DFT results

Formula	Case	Theory	Remark	Result
reaction Cu(iPr-amd)* → Cu(CH3CH(CH2)NC(CH3)NCH(CH3)CH3)* + H* on Al-terminated θ-CuAl2(001) precovered with 16.4 H per nm²	1.83 nm² cell, iPr-amd: N,N'-diisopropylacetamidinate	harmonic transition-state theory on optB88-vdW//rev-vdW-DF2	the same calculation in rev-vdW-DF2 missed its lab check on clean surfaces' barriers; the surface itself rearranges; the layer rearranges into a higher form than its reference, and a lower one may exist; may include a further rebuilding of the surface; may be too fast, as any rise to the separated fragments isn't counted	log10 of the forward rate coefficient in s⁻¹ at 200 °C -7.2; log10 of the forward rate coefficient in s⁻¹ at 300 °C -3.8; log10 of the forward rate coefficient in s⁻¹ at 400 °C -1.4
reaction Ru(cyclo[C(CHCH3)CHCHCHCH])(EtCp)* → Ru(EtCp)* + cyclo[C(CHCH3)CHCHCHCH]* on Ru(10-11)	-	harmonic transition-state theory on r2SCAN+rVV10//rev-vdW-DF2	the same calculation in rev-vdW-DF2 missed its lab check on barriers; an adsorbate's ring lies on the surface, and has nearly left its metal; close to its periodic image, so may depend on the cell's size; no saddle, and the path may rise further	log10 of the forward rate coefficient in s⁻¹ at 200 °C -0.6; log10 of the forward rate coefficient in s⁻¹ at 300 °C 1.9; log10 of the forward rate coefficient in s⁻¹ at 400 °C 3.7
reaction Ni(CH2CHCH2)(Cp)* → Ni(Cp)* + CH2CHCH2* on Al-terminated NiAl(100)	-	harmonic transition-state theory on RPBE//rev-vdW-DF2	the saddle has no imaginary mode on a rigid slab; the barrier may be too low, as DFT didn't follow the whole path	log10 of the forward rate coefficient in s⁻¹ at 200 °C 10.7; log10 of the forward rate coefficient in s⁻¹ at 300 °C 11.0; log10 of the forward rate coefficient in s⁻¹ at 400 °C 11.2; log10 of the reverse rate constant in s⁻¹ at 300 °C, per site at unit coverages -3.7; log10 γ at 300 °C, γ = reaction probability per gas-surface collision 0.0
Rh(hfac)(CO)$_{2}$* → Rh(CF$_{3}$C(O)CC(CF$_{3}$)O)(CO)$_{2}$* + H* on Rh(111) at 15.9 Zn per nm² precoverage	1.57 nm² cell, hfac: hexafluoroacetylacetonate	harmonic transition-state theory on r2SCAN+rVV10//rev-vdW-DF2	the same calculation in rev-vdW-DF2 missed its lab check on clean surfaces' barriers; the barrier may be too high, as the path starts above the reactants' lowest state; the slab's lower magnetic state isn't used; may be too fast, as any rise to the separated fragments isn't counted	log10 of the forward rate coefficient in s⁻¹ at 200 °C -12.1; log10 of the forward rate coefficient in s⁻¹ at 300 °C -7.4; log10 of the forward rate coefficient in s⁻¹ at 400 °C -4.2; log10 γ at 300 °C, γ = reaction probability per gas-surface collision -12.5